compound & symmetry & case & theory & remark & result \\
\hline
interstitial Ta in fluorinated silica glass (SiOF) containing 7% F & - & +1 charge state, Fermi level at the middle of the gap, averaged over supercells using the most stable site in each & PBEsol on r2SCAN geometries & not checked against measurements; the glass is a bond-switching model & E_sol vs. bulk Ta 3.73 eV; solution energy relative to an isolated Ta atom -5.20 eV \\
RuSi (ruthenium monosilicide) & No. 221 & Si-site Ta, element-rich limits at μi = μi(pure element) or where a vacancy formation energy reaches zero, other compounds neglected & optB86b-vdW on r2SCAN geometries & not checked against measurements; may not be converged with the cell's size & defect formation energy of dissolved Ta, Ru-rich chemical potentials, bulk Ta reference 0.26 eV; defect formation energy of dissolved Ta, Si-rich chemical potentials, bulk Ta reference 0.86 eV \\
Mo2C (molybdenum hemicarbide) & No. 60 & interstitial N atom, lowest-energy site, N referenced to NH3 with H2 as by-product & PBEsol on rescaled r2SCAN geometries & not checked against measurements; the lowest interstitial has a host atom off its site, which may take a high barrier to reach; in the undisturbed crystal it would dissolve less, bind to vacancies more strongly and perhaps move faster & solution energy E_sol excluding zero-point energy 1.57 eV; solution energy E_sol with r²SCAN ZPE 1.15 eV \\
TiSi & Pnma & interstitial Os & RPBE on r2SCAN geometries & not checked against measurements & E_sol(Os) vs. bulk Os 3.96 eV \\
Y2Si2O7 in the amorphous state & - & one N2 molecule, at the minimum-energy site of one simulation cell, centre 2.47 Å from the closest atom of the guest-free glass, closest contact N···O = 2.54 Å & r2SCAN on r2SCAN+rVV10 geometries & not checked against measurements; a learned potential made the glass & incorporation energy E_inc (free-gas reference, negative means bound) 0.57 eV \\
Ti2AlN & P63/mmc & Ag on N's site & PBEsol on r2SCAN geometries & not checked against measurements & E_sol(Ag) vs. bulk Ag and N2 9.96 eV \\
Pd2Si (dipalladium silicide) & No. 189 & interstitial B atom, lowest-energy site, B referenced to B2H6 with H2 as by-product & RPBE on rescaled r2SCAN geometries & not checked against measurements & solution energy E_sol excluding zero-point energy 1.11 eV; solution energy E_sol with r²SCAN ZPE 0.76 eV \\
AlTa2C & No. 194 & interstitial Mn atom & optB86b-vdW on r2SCAN geometries & not checked against measurements & E_sol(Mn) vs. bulk Mn 1.96 eV \\